Simulation summary

According to G0W0@ωB97X-D3(BJ)//ωB97X-D3(BJ), gaseous Mo(EtCp)H2 (name: (ethylcyclopentadienyl)dihydridomolybdenum) (remark: not checked against measurements) has a vertical ionization energy from occupied level 25 (counted from the HOMO, degenerate levels as one) of 27.6 eV.

At the G0W0@ωB97X-D3(BJ)//ωB97X-D3(BJ) level, gaseous IrCp(CO)(PF3) (name: carbonyl(cyclopentadienyl)(trifluorophosphine)iridium) (remark: not checked against measurements) shows a vertical ionization energy from occupied level 25 (counted from the HOMO, degenerate levels as one) of 23.3 eV, a vertical ionization energy from occupied level 26 (counted from the HOMO, degenerate levels as one) of 27.8 eV, a vertical ionization energy from occupied level 27 (counted from the HOMO, degenerate levels as one) of 34.0 eV, a vertical ionization energy from occupied level 28 (counted from the HOMO, degenerate levels as one) of 37.9 eV and a vertical ionization energy from occupied level 29 (counted from the HOMO, degenerate levels as one) of 39.4 eV.

At the G0W0@ωB97X-D3(BJ)//ωB97X-D3(BJ) level, gaseous Pd(OH)(dmap) (name: (1-dimethylamino-2-propoxo)(hydroxo)palladium) (remark: not checked against measurements) shows a vertical ionization energy from occupied level 25 (counted from the HOMO, degenerate levels as one) of 28.2 eV, a vertical ionization energy from occupied level 26 (counted from the HOMO, degenerate levels as one) of 28.9 eV and a vertical ionization energy from occupied level 27 (counted from the HOMO, degenerate levels as one) of 30.0 eV.

According to G0W0@ωB97X-D3(BJ)//ωB97X-D3(BJ), gaseous Si(NEtMe)(OMe)2 (name: (ethylmethylamido)dimethoxosilicon) (remark: not checked against measurements) has a vertical ionization energy from occupied level 25 (counted from the HOMO, degenerate levels as one) of 27.7 eV, a vertical ionization energy from occupied level 26 (counted from the HOMO, degenerate levels as one) of 30.8 eV and a vertical ionization energy from occupied level 27 (counted from the HOMO, degenerate levels as one) of 31.3 eV.

At the G0W0@ωB97X-D3(BJ)//ωB97X-D3(BJ) level, gaseous TaCl5(py) (name: pentachloro(pyridine)tantalum) (remark: not checked against measurements) shows a vertical ionization energy from occupied level 25 (counted from the HOMO, degenerate levels as one) of 30.4 eV.

According to G0W0@ωB97X-D3(BJ)//ωB97X-D3(BJ), gaseous WOCl4(thf) (name: tetrachlorooxo(tetrahydrofuran)tungsten) (remark: not checked against measurements) has a vertical ionization energy from occupied level 25 (counted from the HOMO, degenerate levels as one) of 25.2 eV, a vertical ionization energy from occupied level 26 (counted from the HOMO, degenerate levels as one) of 25.8 eV, a vertical ionization energy from occupied level 27 (counted from the HOMO, degenerate levels as one) of 29.1 eV and a vertical ionization energy from occupied level 28 (counted from the HOMO, degenerate levels as one) of 32.9 eV.